Calculated properties

formula & space group & system & method & remark & result \\
\hline
Zr6Al2CO & C2/m, #12 & +1.2% biaxial strain in the (001) plane & PBEsol & - & mean density of states in a window of roughly ±0.2 eV centred on E_F 0.636 states/eV per atom; E_strain 3.917 meV atom⁻¹; direction-averaged in-plane stress σ_ip (positive for tension) 3.042 GPa \\
ordered TiSi0.75Ge0.25 & P2/m, #10 & - & revPBE & - & mean density of states in a window of roughly ±0.2 eV centred on E_F 0.555 states/eV per atom \\
NiSe & - & 2D sheet & PBE & - & mean density of states in a window of roughly ±0.2 eV centred on E_F 1.326 states/eV per atom; degree of spin polarisation around E_F -27.34 %; largest local spin magnetic moment μ_spin 0.594 μ_B \\
Nb5CN4 & R-3m, #166 & at 5 GPa & r2SCAN & - & mean density of states in a window of roughly ±0.2 eV centred on E_F 0.395 states/eV per atom \\
Ti3Nb & Amm2, #38 & - & PBEsol & - & mean density of states in a window of roughly ±0.2 eV centred on E_F 1.577 states/eV per atom; average Fermi velocity 2.661 10⁵ m/s \\
RuCu & Pm-3m & on the lattice of RuAl & LDA & - & mean density of states in a window of roughly ±0.2 eV centred on E_F 1.285 states/eV per atom; average Fermi velocity 3.714 10⁵ m/s; polycrystalline shear modulus in the Voigt-Reuss-Hill approximation 59.33 GPa; Young's modulus (Voigt–Reuss–Hill average) 161.3 GPa; elastic stiffness c11 202.9 GPa; elastic stiffness c44 158.4 GPa \\
Sr2TiRuO6 & I4/m, #87 & +0.5% biaxial strain in the (100) plane & PBE+U & - & mean density of states in a window of roughly ±0.2 eV centred on E_F 0.593 states/eV per atom \\
WPI & - & 2D sheet & PBEsol & doubtful & mean density of states in a window of roughly ±0.2 eV centred on E_F 0.509 states/eV per atom \\
CuPtMn2 & F-43m, #216 & - & AM05 & not the ground state; doubtful & mean density of states in a window of roughly ±0.2 eV centred on E_F 0.594 states/eV per atom; degree of spin polarisation around E_F 27.42 % \\
NbMnPb & P-62m & on the lattice of NbMnGe & vdW-DF-cx & - & mean density of states in a window of roughly ±0.2 eV centred on E_F 0.655 states/eV per atom; degree of spin polarisation around E_F 39.42 %; largest local spin magnetic moment μ_spin 0.766 μ_B \\
rock-salt HfC & Fm-3m, #225 & at 10 GPa & PBE & - & mean density of states in a window of roughly ±0.2 eV centred on E_F 0.133 states/eV per atom \\
Au & Im-3m & - & PBE+D3(BJ)+SOC & doubtful & mean density of states in a window of roughly ±0.2 eV centred on E_F 0.291 states/eV per atom \\
Ta2W2CN3 & Imm2, #44 & -1.2% uniaxial strain along [100] & PBEsol & - & mean density of states in a window of roughly ±0.2 eV centred on E_F 0.267 states/eV per atom; E_strain 3.002 meV atom⁻¹; uniaxial normal stress (compression negative) -7.498 GPa \\
Ti2MnIr & P4/mmm, #123 & on the lattice of Ti2MnCo & PBE & - & mean density of states in a window of roughly ±0.2 eV centred on E_F 0.206 states/eV per atom \\
B1 GeC & - & - & GFN1-xTB (tight binding) & - & mean density of states in a window of roughly ±0.2 eV centred on E_F 0.469 states/eV per atom; average Fermi velocity 5.409 10⁵ m/s; energy relative to the R-3m phase 1039 meV atom⁻¹ \\
Fe3Co & P4/mmm & - & PBEsol & - & mean density of states in a window of roughly ±0.2 eV centred on E_F 0.632 states/eV per atom; average Fermi velocity 3.496 10⁵ m/s; degree of spin polarisation around E_F 7.32 %; largest local spin magnetic moment μ_spin 2.517 μ_B \\
MgZnGeSb2 & P-6m2, #187 & at 0.5 GPa & LAK & - & mean density of states in a window of roughly ±0.2 eV centred on E_F 0.335 states/eV per atom \\
PtPdSi & F-43m & +3% uniaxial strain along [001] & LDA & doubtful & mean density of states in a window of roughly ±0.2 eV centred on E_F 0.330 states/eV per atom; average Fermi velocity 8.270 10⁵ m/s; E_strain -4.011 meV atom⁻¹ \\
tetragonal ZrH2 & - & - & PBE & - & mean density of states in a window of roughly ±0.2 eV centred on E_F 0.213 states/eV per atom; average Fermi velocity 4.373 10⁵ m/s; polycrystalline shear modulus in the Voigt-Reuss-Hill approximation 29.74 GPa; Young's modulus (Voigt–Reuss–Hill average) 83.01 GPa; elastic stiffness c11 221.7 GPa; elastic stiffness c12 94.22 GPa \\
Zr5C2N3 & C2/m, #12 & +0.75% uniaxial strain along [100] & PBE & - & mean density of states in a window of roughly ±0.2 eV centred on E_F 0.282 states/eV per atom \\
ordered Pt3Ge0.5Si0.5 & P4/mmm, #123 & at 1.5 GPa & PBE & - & mean density of states in a window of roughly ±0.2 eV centred on E_F 0.365 states/eV per atom \\
LuNiFeO4 & R3m, #160 & -3% biaxial strain in the (0001) plane, other dimensions held & PBE & - & mean density of states in a window of roughly ±0.2 eV centred on E_F 0.567 states/eV per atom; degree of spin polarisation around E_F -76.28 %; largest local spin magnetic moment μ_spin 2.569 μ_B; E_strain 24.43 meV atom⁻¹; direction-averaged in-plane stress σ_ip (positive for tension) -11.88 GPa \\
GaBNSb & R3m, #160 & - & LAK & - & mean density of states in a window of roughly ±0.2 eV centred on E_F 0.096 states/eV per atom \\
CrNbO4 & I-4m2 & +0.5% biaxial strain in the (110) plane & PBEsol & - & mean density of states in a window of roughly ±0.2 eV centred on E_F 0.147 states/eV per atom; degree of spin polarisation around E_F 71.11 %; E_strain 0.311 meV atom⁻¹; direction-averaged in-plane stress σ_ip (positive for tension) 1.000 GPa \\